Relaxed structures from a DFT study of Ge on Si's site near the interface of HfO2/SiO2 on Si(001)

They can include metastable forms and reference structures, such as a clean host or a free molecule. Learned potentials proposed many of the starting structures, and made any amorphous part.

A periodic cell (GeH8Hf66O260Si243, charge -1, net moment 1 μB), relaxed in HSE06:
578
Lattice="10.8885 10.8885 0 -10.8885 10.8885 0 1.0762 -0.3654 37.9438" pbc="T T T"
O -2.564 8.11 0.217
O -8.029 13.608 0.173
O 2.863 13.613 0.171
O -2.564 18.998 0.22
Si -1.415 9.256 0.254
Si -6.85 14.73 0.288
Si 4.041 14.737 0.288
Si -1.418 20.147 0.258
Si 1.6 1.722 0.431
Si 2.011 7.04 0.355
Si -6.778 9.386 0.427
Si 4.108 9.382 0.42
Si 1.606 12.613 0.43
Si 2.012 17.935 0.367
Si -3.679 6.966 0.496
Si -3.682 17.857 0.497
Si -1.702 3.573 0.619
Si -3.377 12.677 0.578
Si 7.515 12.682 0.575
Si -1.704 14.457 0.62
Si 0.254 8.14 1.537
Si 0.252 19.032 1.542
Si -8.052 10.939 1.627
Si 2.839 10.938 1.622
Si 3.033 5.458 1.711
Si -5.246 8.191 1.745
Si 5.64 8.193 1.743
Si -2.393 10.899 1.71
Si 8.492 10.902 1.71
Si -5.208 13.666 1.663
Si 5.682 13.669 1.66
Si 3.035 16.349 1.716
Si -2.57 5.384 1.804
Si -2.572 16.272 1.801
Si 0.107 2.762 1.861
Si 0.109 13.651 1.859
Si -1.093 6.795 2.992
Si -9.357 9.531 2.997
Si 1.534 9.531 2.991
Si -3.846 9.571 3.041
Si 7.04 9.574 3.04
Si -6.61 12.267 2.979
Si 4.28 12.267 2.976
Si -1.095 17.683 2.991
Si 1.567 4.162 3.065
Si -6.542 6.802 3.124
Si 4.345 6.802 3.119
Si 1.567 15.05 3.066
Si -1.102 1.292 3.191
Si -3.959 4.109 3.158
Si -1.098 12.18 3.189
Si -3.959 14.998 3.157
Si -2.535 2.711 4.434
Si 0.221 5.493 4.436
Si -7.971 8.193 4.381
Si -2.475 8.167 4.364
Si 2.918 8.194 4.378
Si -5.249 10.918 4.379
Si 5.639 10.919 4.379
Si -7.954 13.632 4.373
Si -2.532 13.599 4.43
Si 2.936 13.631 4.373
Si 0.22 16.382 4.435
Si -2.477 19.057 4.362
Si -5.24 5.471 4.533
Si -10.626 10.838 4.491
Si 0.266 10.837 4.488
Si -5.241 16.361 4.529
Si -1.15 4.097 5.766
Si 4.257 4.09 5.795
Si -3.824 6.84 5.796
Si 7.061 6.842 5.794
Si 1.575 6.853 5.772
Si -6.597 9.549 5.753
Si -1.144 9.502 5.787
Si 4.291 9.549 5.751
Si -9.278 12.265 5.779
Si -3.9 12.258 5.772
Si 1.612 12.264 5.779
Si 6.985 12.257 5.777
Si -1.15 14.985 5.763
Si 4.257 14.974 5.799
Si 1.572 17.739 5.775
Si -1.149 20.39 5.788
Si 0.219 2.736 7.123
Si 2.918 5.484 7.127
Si -5.22 8.199 7.128
Si 5.668 8.201 7.128
Si -7.93 10.915 7.15
Si -2.516 10.895 7.102
Si 8.369 10.894 7.106
Si -5.243 13.629 7.127
Si 0.22 13.624 7.121
Si 5.641 13.623 7.137
Si 2.915 16.368 7.129
Si -2.489 5.456 7.157
Si 0.216 8.168 7.157
Si 2.96 10.913 7.151
Si -2.49 16.345 7.152
Si 0.211 19.054 7.158
Si -1.168 1.372 8.467
Si -3.883 4.089 8.489
Si 1.566 4.128 8.476
Si -6.588 6.82 8.48
Si -1.136 6.818 8.525
Si 4.301 6.824 8.482
Si -9.313 9.54 8.487
Si 1.58 9.54 8.49
Si -3.854 9.559 8.486
Si 7.031 9.558 8.493
Si -6.567 12.281 8.508
Si -1.167 12.262 8.464
Si 4.314 12.275 8.521
Si -3.883 14.983 8.486
Si 1.563 15.012 8.481
Si -1.142 17.704 8.526
Si -2.534 2.718 9.85
Si 2.964 2.803 9.819
Si -5.237 5.453 9.848
Si -7.93 8.196 9.845
Si 0.177 10.884 9.816
Si 11.064 10.882 9.819
Si -2.535 13.611 9.843
Si 2.949 13.682 9.833
Si 0.218 5.454 9.874
Si 5.658 5.464 9.851
Si -2.513 8.192 9.861
Si 2.961 8.196 9.854
Si 8.372 8.19 9.867
Si -5.184 10.931 9.851
Si 5.7 10.922 9.864
Si 0.212 16.341 9.875
Si 1.573 1.4 11.05
Si 1.554 12.284 11.076
Si -1.193 4.099 11.186
Si -3.891 6.828 11.193
Si 1.593 6.833 11.208
Si 6.994 6.836 11.212
Si 4.362 9.549 11.198
Si -6.524 9.557 11.175
Si -1.176 9.557 11.246
Si -1.202 14.987 11.189
Si 1.589 17.723 11.2
Si 4.323 4.125 11.255
Si 9.711 9.551 11.253
Si -3.858 12.267 11.275
Si 7.03 12.259 11.282
Si 4.317 15.002 11.259
Si 0.196 2.675 12.417
Si -7.902 11.008 12.378
Si 2.972 10.995 12.396
Si 0.158 13.555 12.441
Si -2.549 5.478 12.556
Si 2.979 5.535 12.598
Si -5.194 8.199 12.594
Si 0.221 8.188 12.556
Si 5.693 8.197 12.635
Si -5.203 13.648 12.645
Si -2.543 16.374 12.565
Si 2.962 16.415 12.587
Si 0.232 19.08 12.563
Si -2.549 10.872 12.679
Si 8.337 10.862 12.689
Si 5.674 13.629 12.653
Si 1.548 4.064 13.702
Si -9.202 9.635 13.707
Si 1.664 9.622 13.719
Si 1.527 14.946 13.697
Si -1.16 6.838 13.908
Si -6.604 12.243 13.917
Si -1.134 12.239 13.948
Si 4.274 12.222 13.937
Si 9.805 12.228 13.897
Si -1.141 17.72 13.917
Si -3.878 4.141 14.007
Si -6.626 6.945 13.998
Si 4.26 6.938 14.049
Si -3.879 15.048 14.016
Si -3.872 9.493 14.112
Si 7.015 9.495 14.156
Si 0.051 5.209 15.04
Si 0.587 0.213 15.133
Si 2.637 2.559 15.088
Si -2.15 2.986 15.146
Si 0.544 11.081 15.136
Si 2.601 13.424 15.073
Si 0.049 16.079 15.068
Si -7.563 8.816 15.153
Si 3.264 8.787 15.2
Si -5.76 10.436 15.184
Si 5.093 10.411 15.227
Si -2.198 13.897 15.217
Si -5.048 5.793 15.283
Si 5.862 5.796 15.335
Si -2.655 7.863 15.443
Si 8.272 7.859 15.463
O 1.579 1.423 15.595
O -1.041 4.107 15.62
O 1.549 12.285 15.579
O -3.835 6.782 15.739
O -1.049 14.988 15.657
O 7.082 6.79 15.756
H 0.828 5.832 16.132
H 0.848 16.691 16.151
O 3.058 3.369 16.43
O 2.97 14.244 16.42
O 0.295 10.245 16.521
O 8.202 13.098 16.476
O 0.35 21.14 16.514
O -8.301 8.724 16.636
H -5.486 10.838 16.593
H 5.369 10.833 16.63
O -2.813 13.218 16.563
O 2.459 8.64 16.65
O 5.06 16.346 16.673
O 5.156 5.442 16.755
O -1.999 8.134 16.925
O -1.913 18.975 16.933
Si 1.265 9.368 17.502
Si 1.354 20.275 17.471
O 6.51 14.542 17.753
Si 7.873 13.691 17.946
Si 2.607 3.465 17.984
O -0.862 5.972 17.964
Si 2.57 14.289 17.988
O -0.806 16.782 17.979
O 1.089 4.077 18.091
Si -3.044 13.685 18.102
O -4.36 14.62 18.123
Si 5.312 15.579 18.067
O 0.466 19.088 18.099
Si 5.332 4.808 18.227
Si -1.136 7.552 18.185
O 0.302 8.289 18.214
O 1.082 14.918 18.212
Si -0.999 18.384 18.156
O -1.646 3.537 18.431
O 2.652 1.982 18.599
Si -0.386 4.566 18.634
O -8.905 10.311 18.638
O 1.967 10.275 18.631
O 2.615 12.802 18.578
O -1.626 14.347 18.564
O 3.857 15.082 18.605
O 3.841 4.296 18.664
Si -0.39 15.412 18.758
O 7.419 12.536 18.941
O -3.49 12.418 18.976
O -4.95 5.606 19.24
O 5.866 5.863 19.343
Si 2.001 11.641 19.503
Si -8.84 11.686 19.5
O -1.935 7.785 19.599
O -1.624 18.673 19.636
O 6.538 10.24 19.84
O 0.526 1.245 19.86
O 0.475 12.077 19.863
O -4.351 10.079 19.951
O -0.224 4.794 20.208
Si -3.459 11.422 20.242
Si 7.455 11.542 20.197
O -0.262 15.709 20.331
O -1.869 11.096 20.424
O 9.04 11.199 20.373
Si -4.57 5.231 20.774
O -7.982 11.494 20.843
O 2.867 11.458 20.834
Si -4.409 16.464 20.832
Si -0.574 1.041 21
Si -0.592 11.851 21.035
O -3.054 15.63 20.952
O -3.149 4.537 21.064
Ge -0.623 18.314 21.149
Si -1.797 8.018 21.207
Hf -5.039 8.808 21.282
Hf 5.814 9.133 21.273
O 6.689 7.126 21.427
O 5.145 15.176 21.381
O -4.576 6.695 21.476
O 5.371 4.624 21.561
O -6.921 8.207 21.563
O -0.623 8.942 21.618
O -3.934 12.061 21.635
O 6.945 12.181 21.578
O 2.977 16.684 21.633
O 3.075 5.774 21.709
O -0.879 2.433 21.838
Hf -1.248 4.492 21.807
O 4.116 8.213 21.767
O -0.963 13.234 21.857
Hf -1.337 15.247 21.941
O -1.679 6.587 22.031
O -3.143 8.588 22.02
O 1.345 18.775 21.998
O 3.034 3.175 22.149
O 1.493 7.77 22.091
O 2.842 14.032 22.149
Si 3.751 15.344 22.14
Si 3.931 4.503 22.226
Si 2.834 18.174 22.241
Si 2.947 7.25 22.338
O 0.063 11.134 22.328
O 10.886 11.093 22.264
O -1.148 19.605 22.316
O -1.56 17.271 22.456
O 7.256 9.559 22.574
O -5.651 10.248 22.588
O 4.943 10.532 22.571
Hf -7.724 11.931 22.742
Hf 3.177 11.899 22.734
O 0.344 4.78 23.122
Hf 7.812 7.718 23.15
Hf 0.626 9.236 23.136
O 0.422 15.656 23.095
Hf -3.384 6.661 23.311
O -8.389 9.983 23.292
O 2.492 9.967 23.314
Hf 0.536 20.227 23.307
O 1.547 1.861 23.548
Hf 6.571 11.629 23.461
Hf -4.345 11.656 23.55
O -5.995 12.812 23.631
O 4.903 12.858 23.632
O 1.564 12.676 23.662
O -4.462 5.017 23.804
O 3.755 15.588 23.789
Hf -0.486 1.606 23.882
O 3.872 4.685 23.875
O -2.079 4.86 23.912
Hf -0.477 12.411 23.939
O 8.384 12.87 23.934
O 3.169 18.231 23.902
O 3.295 7.304 23.996
O -5.147 7.597 23.986
O 5.879 7.694 24.034
O -2.537 12.634 24.001
O -4.209 15.893 23.953
Hf 1.872 3.859 24.12
Hf 1.812 14.672 24.149
O -1.787 15.206 24.075
Hf -6.569 9.222 24.194
Hf 4.341 9.232 24.17
O 0.53 7.793 24.649
Hf -0.498 6.012 24.715
Hf -0.592 16.817 24.669
O 0.491 18.699 24.66
O -2.219 7.432 24.766
O -0.253 10.604 24.752
O 10.632 10.692 24.753
O -4.716 10.084 24.902
O 6.099 10.154 24.92
O -2.199 18.342 24.884
Hf 5.253 5.933 24.952
Hf -3.373 14.404 25.016
Hf 7.444 14.467 24.966
Hf 4.986 16.789 24.964
O -7.202 11.174 25.095
O 3.644 11.205 25.106
O 0.109 3.047 25.212
O 0.171 13.856 25.287
O 1.353 5.453 25.422
O 1.269 16.352 25.426
O 6.603 12.524 25.507
O -4.345 12.488 25.568
Hf 4.531 13.039 25.681
Hf -6.352 13.089 25.733
O 2.679 2.972 25.814
O 2.732 13.883 25.888
O 5.552 14.887 25.903
Hf 2.173 7.28 25.965
O -5.308 14.863 26.005
Hf 2.038 18.168 25.985
O -7.264 8.728 26.057
O 3.688 8.765 26.056
O -4.246 6.279 26.309
O 3.779 6.023 26.447
O 6.668 6.304 26.452
O -2.298 9.742 26.515
O 8.587 9.783 26.514
O 3.666 16.896 26.454
O -1.137 5.985 26.587
O -1.146 16.87 26.612
Hf -4.069 10.632 26.748
Hf 6.785 10.664 26.748
Hf -2.621 7.57 26.77
Hf -0.373 10.404 26.789
Hf 10.483 10.451 26.83
O 1.44 0.775 26.883
O -2.937 3.743 26.87
Hf 8.269 7.567 26.868
O 1.27 9.1 26.87
Hf -7.902 10.457 26.935
Hf 3.005 10.454 26.936
O 1.441 11.637 26.916
O 1.212 20.009 26.874
O -2.923 14.606 26.95
O -0.966 1.483 27.054
Hf 0.916 2.717 27.118
O -0.982 12.312 27.062
Hf 0.937 13.572 27.154
O 4.721 11.743 27.353
O -6.244 11.784 27.375
O -4.406 8.811 27.57
O 6.502 8.844 27.603
Hf -4.387 15.76 27.922
Hf 6.483 15.795 27.862
O 1.922 6.871 28.028
O -0.929 7.917 28.006
O 1.868 17.756 28.049
O -0.948 18.809 28.066
O -0.514 3.922 28.183
O -3.649 11.986 28.21
O 7.256 12.028 28.191
O -0.505 14.766 28.215
O 2.246 3.763 28.264
O 2.233 14.654 28.322
Hf 3.378 5.468 28.424
Hf -2.03 13.359 28.385
Hf 8.849 13.407 28.372
O -2.89 6.162 28.523
O -6.003 14.543 28.524
O 4.897 14.555 28.454
Hf 3.342 16.349 28.464
O -2.859 17.008 28.607
Hf -0.951 5.863 28.726
Hf -0.927 16.71 28.739
O -5.713 6.391 28.811
O 5.187 6.391 28.87
O -8.147 9.678 28.881
O 2.775 9.675 28.891
O -0.276 10.299 28.88
O 10.592 10.329 28.885
Hf 0.834 8.492 28.958
Hf 0.803 19.382 28.98
Hf -5.312 12.733 29.221
Hf 5.578 12.751 29.197
O 0.912 1.875 29.375
Hf -5.146 8.32 29.389
Hf 5.74 8.323 29.401
O 0.912 12.74 29.398
O -3.608 14.309 29.438
O 7.282 14.366 29.403
O -5.524 10.455 29.663
O 5.385 10.49 29.687
O -7.182 12.367 29.928
O 3.709 12.387 29.896
O 0.163 6.929 30.099
O 0.171 17.806 30.128
Hf 2.364 2.986 30.164
Hf 2.346 13.854 30.204
O 2.854 5.11 30.33
O -1.635 12.725 30.286
O 9.25 12.764 30.263
O -3.538 8.201 30.383
O 7.355 8.208 30.384
O 2.875 15.999 30.363
Hf -7.322 10.341 30.534
Hf 3.586 10.359 30.541
Hf -0.007 11.352 30.587
Hf 10.881 11.386 30.589
O -1.352 4.63 30.762
O -1.347 15.495 30.783
O -6.496 8.46 30.907
O 4.408 8.485 30.926
O 0.919 9.34 30.88
O 0.894 20.238 30.884
O 5.849 13.372 31.244
O -5.032 13.329 31.27
Hf -2.964 14.101 31.405
Hf 7.917 14.125 31.387
O 1.921 0.817 31.63
O 1.943 11.717 31.627
O 1.074 3.673 31.651
O 1.073 14.567 31.686
Si -3.179 8.4 31.941
Si 7.707 8.404 31.943
O 3.529 3.401 32.028
Si -0.296 4.476 31.963
Si -0.303 15.363 31.992
O -3.812 4.915 32.101
Hf 0.272 7.851 32.123
O 3.519 14.282 32.054
O -3.815 15.786 32.105
Hf 0.265 18.735 32.132
O -1.718 7.84 32.188
O -1.721 18.735 32.198
O 2.403 7.212 32.258
O -3.419 9.944 32.333
O 7.463 9.948 32.333
O -1.001 10.959 32.299
O 9.873 10.994 32.285
O 2.395 18.096 32.272
Hf 2.524 5.187 32.422
Si -6.071 13.475 32.518
Si 4.828 13.482 32.513
Hf 2.515 16.072 32.451
O 0.361 5.801 32.596
O 7.812 12.6 32.641
O 0.35 16.689 32.627
O -7.67 9.832 32.719
O 3.22 9.836 32.733
O -3.054 12.585 32.668
O -4.375 7.583 32.773
O 6.515 7.579 32.773
O 4.737 5.947 32.948
Si -2.467 11.12 32.944
Si 8.404 11.138 32.93
O -6.672 12.018 32.922
O 4.242 12.013 32.901
Hf -6.829 7.945 32.963
Hf 4.062 7.948 32.965
Si -8.165 11.347 33.013
Si 2.74 11.355 33.013
O 4.737 16.835 32.957
O -1.086 3.579 33.094
Si -4.505 5.934 33.106
Si 6.384 5.928 33.101
O -1.091 14.461 33.118
O 0.298 8.688 33.928
O -5.475 14.187 33.86
O 5.425 14.19 33.857
O 0.293 19.585 33.933
O 1.909 0.76 34.34
O 1.921 11.664 34.334
O 2.439 5.202 34.396
O 2.445 16.093 34.419
O -3.701 5.831 34.524
O -3.701 16.717 34.521
O -2.622 10.936 34.57
O 8.259 10.956 34.556
Si -0.891 3.428 34.747
O 3.418 7.613 34.825
Si -0.894 14.311 34.768
O 3.423 18.507 34.827
O 0.626 2.87 35.117
O 0.629 13.763 35.129
O -1.257 4.895 35.306
O -1.627 7.446 35.259
O -2.079 13.372 35.294
O 8.805 13.387 35.274
O -1.264 15.778 35.326
O -1.625 18.331 35.262
O 3.483 2.509 35.363
Si 2.446 6.443 35.424
Si -0.129 8.115 35.359
O 3.489 13.408 35.36
Si -5.782 13.661 35.382
Si 5.112 13.673 35.382
Si 2.45 17.343 35.436
Si -0.132 19.009 35.363
Si 1.954 1.931 35.467
Si -2.403 6.045 35.485
O -4.683 12.449 35.526
O 6.206 12.459 35.531
Si 1.961 12.828 35.468
Si -2.408 16.934 35.488
Si -3.073 12.116 35.572
Si 7.817 12.13 35.567
O 0.941 6.966 35.733
O 0.944 17.865 35.738
O -0.079 9.198 36.605
O -5.455 14.663 36.631
O 5.435 14.675 36.631
O -0.085 20.091 36.609
O 1.869 1.239 36.931
O 2.874 5.886 36.896
O 1.88 12.128 36.929
O 2.875 16.784 36.907
O -3.023 5.99 36.986
O -3.035 16.887 36.988
O -2.752 11.666 37.083
O 8.15 11.678 37.073
H -0.144 3.638 37.237
H -5.058 9.596 37.161
H 5.829 9.591 37.154
H -0.144 14.523 37.24
O -6.787 7.891 37.901
O 4.101 7.886 37.894
